formula & space group & case & functional & remark & result \\
\hline
MoSSe & P$\bar{6}$m2, no. 187 & - & PBE+D3(BJ) & - & density ρ 6.211 g/cm³; mean distance to the closest neighbouring atom 2.454 Å; lattice constant a 3.211 Å; unit-cell parameter c 24.79 Å; ⟨d⟩ from the Mo site to its 6 NNs 2.464 Å \\
YScN2 & P4/mmm & - & HSE03 & - & computed band gap 0.76 eV \\
ilmenite-type MnGeO3 & R-3 & - & LAK & - & total magnetic moment per atom 0.00 μ_B/atom \\
Mg$_2$TiGeO$_6$ & R3, no. 146 & - & DFT (PBE) & - & computed band gap 3.38 eV \\
BAl$_2$N$_3$ & P3m1, no. 156 & at 9 GPa & DFT (PBEsol) & - & lattice constant a 2.901 Å; unit-cell parameter c 7.130 Å; density ρ 3.413 g/cm³; mean distance to the closest neighbouring atom 1.703 Å; minimum first-shell distance around N 1.509 Å; largest N–ligand distance in the first coordination shell 1.863 Å \\
CsKTeCl$_6$ & F$\bar{4}$3m, no. 216 & +3% biaxial strain in the (111) plane & vdW-DF-C09 & - & computed lowest direct bandgap 2.407 eV \\
HfZr2TiO8 & C222 & -3% uniaxial strain along [100] & r2SCAN meta-GGA & - & conduction-band effective mass 0.96 m_e \\
ordered Ga$_{0.75}$Al$_{0.25}$P$_{0.75}$As$_{0.25}$ & Cm, no. 8 & +3% uniaxial strain along [010] & GW (G0W0 from PBE) & - & computed lowest direct bandgap 2.087 eV \\
ordered In$_{0.5}$Ga$_{0.5}$Se$_{0.5}$Te$_{0.5}$ & R3m, no. 160 & -1.2% biaxial strain in the (0001) plane & PET-OMat-S+D3(BJ) (machine-learned potential) & - & V/N 29.0 A^3/atom \\
AlBP$_2$ & P$\bar{4}$m2, no. 115 & - & DFT (PBEsol) & - & lowest zone-center optical phonon frequency (negative if imaginary) 178.6 cm-1 \\
ordered Ge$_{0.25}$Si$_{0.75}$O$_2$ & P3, no. 143 & -4.5% uniaxial strain along [1-100], other dimensions held & DFT (PBEsol) & doubtful & orientationally averaged effective hole mass (harmonic average) 2.496 m_e \\
ordered Sn$_{0.75}$Ge$_{0.25}$O$_2$ & C2/m, no. 12 & - & DFT (PBE) & - & V/N 11.9 A^3/atom \\
LaYTi2O6 & P4/mmm & at 1.5 GPa & PET-OMat-S (machine-learned potential) & - & V/N 12.0 A^3/atom \\
ordered ZnSe$_{0.5}$Te$_{0.5}$ & P3m1, no. 156 & -0.5% biaxial strain in the (11-20) plane & PBEsol+U & - & strain energy per atom 0.494 meV/atom; direction-averaged in-plane stress σ$_{ip}$ (positive for tension) -0.523 GPa \\
RbCdSb (rubidium cadmium antimonide) & P4/nmm, no. 129 & +2.4% biaxial strain in the (001) plane & DFT (PBEsol) & - & V/N 33.9 A^3/atom \\
ordered Ga$_{0.75}$Al$_{0.25}$Te$_{0.125}$Se$_{0.875}$ & P3m1, no. 156 & - & SevenNet-l3i5+D3(BJ) (machine-learned potential) & - & V/N 25.3 A^3/atom \\